| Compound | Space group | Theory | Result |
|---|---|---|---|
| CsRuP2O7 | C2 | HSE06 | calculated E_g (direct) 2.54 eV |
| cubic ZrNiPb | F-43m | r²SCAN | calculated E_g (direct) 1.19 eV; calculated fundamental gap including spin–orbit effects 0.46 eV |
| triclinic CsMoH2Cl8 | P-1 | HSE06 | calculated E_g (direct) 1.53 eV |
| trigonal Ag6Br5Cl | P3m1 | HSE06 | calculated E_g (direct) 2.39 eV; calculated fundamental gap including spin–orbit effects 2.32 eV |
| monoclinic CdBeSe2 | Cm | r²SCAN | calculated E_g (direct) 2.03 eV |
| rhombohedral CsPuSeS | R3m | HSE06 | calculated E_g (direct) 2.32 eV |
| orthorhombic Li2HgSI2 | Cmc21 | r²SCAN+rVV10 | calculated E_g (direct) 3.39 eV; calculated fundamental gap including spin–orbit effects 3.17 eV |
| trigonal CsLaMo2O8 | P-3m1 | HSE06 | calculated E_g (direct) 5.69 eV; calculated fundamental gap including spin–orbit effects 5.62 eV |